DFT results

Q: What does r²SCAN give for a (210)-oriented surface of TiGe (titanium germanide) [Pnma] (outermost layer Ge, subsurface Ti)?
A: The work function φ is 4.3 eV.

Q: What does r²SCAN give for a (100)-oriented surface of G-phase Nb6Co16Si7 (outermost layer Nb4Si3, subsurface 4 Co)?
A: The work function φ is 4.0 eV.

Q: What does r²SCAN give for the (110) surface of Zr4NbGa3 [I4/mcm] (ending in 2 Zr over Ga)?
A: The work function φ is 3.5 eV.

Task: estimate the r²SCAN result for a (20-1)-oriented surface of VWP4 (vanadium tungsten phosphide) [Cm] (outermost layer P, subsurface P and V).
Answer: work function φ 5.4 eV

Q: What does r²SCAN give for the (101) surface of YbPd2Si2 [I4/mmm] (ending in half a plane of Yb over Pd)?
A: The work function φ is 3.0 eV.

Task: estimate the r²SCAN result for a (10-10)-oriented surface of CaCu5-type ThFe5 (outermost layer Fe, subsurface 2 Fe).
Answer: work function φ 4.1 eV

Task: estimate the r²SCAN result for a (110)-oriented surface of CoNi8 intermetallic [I4/mmm] (outermost layer 3 Ni, subsurface CoNi2).
Answer: work function φ 4.9 eV

Task: estimate the r²SCAN result for a (111)-oriented surface of B2 MnNi (outermost layer Mn, subsurface Ni).
Answer: work function φ 3.9 eV

Task: estimate the r²SCAN result for a (010)-oriented surface of MnFe4Si3 (manganese iron silicide) [Amm2] (outermost layer 2 Si, subsurface 2 Fe).
Answer: work function φ 4.8 eV

Task: estimate the r²SCAN result for the (100) surface of ScRhSi2 [Pnma] (ending in Si (out of ScSi) over Sc (out of ScSi), Rh, Si, Si, Rh and ScSi).
Answer: work function φ 3.9 eV

Q: What does r²SCAN give for a (100)-oriented surface of La3Ni2Ge4 (lanthanum nickel germanide) [C2/m] (outermost layer La, subsurface Ge and Ni)?
A: The work function φ is 2.5 eV.

Q: What does r²SCAN give for a (130)-oriented surface of V3GaN (vanadium gallium nitride) [Cmcm] (outermost layer Ga, subsurface 3 V)?
A: The work function φ is 4.3 eV.

Task: estimate the r²SCAN result for a (001)-oriented surface of SrRu2P2 (strontium ruthenium phosphide) [I4/mmm] (outermost layer half a layer of Sr, subsurface P).
Answer: work function φ 1.6 eV

Task: estimate the r²SCAN result for the (001) surface of Ca5Pd2In [I4/mcm] (ending in 2 Ca over CaPd2).
Answer: work function φ 2.9 eV

Q: What does r2SCAN+rVV10 give for a (110)-oriented surface of Nb4SiTe4 [Pbam] (outermost layer Te, subsurface Te, Te, Te, Te and 2 Nb)?
A: The work function φ is 5.0 eV.

Q: What does r²SCAN give for a (101)-oriented surface of distrontium iridium tetroxide [I4/mmm] (outermost layer Sr, subsurface O)?
A: The work function φ is 2.2 eV.

Q: What does r²SCAN give for a (100)-oriented surface of Mg6CrVO8 (magnesium chromium vanadium oxide) [P4/mmm] (outermost layer Mg4O4, subsurface Mg2CrVO4)?
A: The work function φ is 1.9 eV.

Q: What does r²SCAN give for a (100)-oriented surface of Ti6CO3N2 [C2/m] (outermost layer Ti, subsurface TiON)?
A: The work function φ is 2.2 eV.

Q: What does r²SCAN give for a (11-20)-oriented surface of BaSn5 intermetallic [P6/mmm] (outermost layer BaSn5, subsurface BaSn5)?
A: The work function φ is 3.7 eV.

Q: What does r²SCAN give for a (101)-oriented surface of Pt5SnP (platinum tin phosphide) [P4/mmm] (outermost layer Pt, subsurface Pt and Pt)?
A: The work function φ is 4.7 eV.

Q: What does r²SCAN give for a (10-10)-oriented surface of NiNb3S6 (nickel niobium sulfide) [P6322] (outermost layer NiNb2S4, subsurface NiNb2S4)?
A: The work function φ is 4.5 eV.

Task: estimate the r²SCAN result for a (101)-oriented surface of BaPdIn2Sn intermetallic [I4mm] (outermost layer Ba, subsurface In).
Answer: work function φ 2.0 eV

Q: What does r²SCAN give for a (101)-oriented surface of molybdenum monoboride [I41/amd] (outermost layer Mo, subsurface B and Mo)?
A: The work function φ is 3.7 eV.

Q: What does r²SCAN give for a (101)-oriented surface of BaYMn2O5 (barium yttrium manganese oxide) [P4/mmm] (outermost layer half a layer of Ba, subsurface O)?
A: The work function φ is 2.5 eV.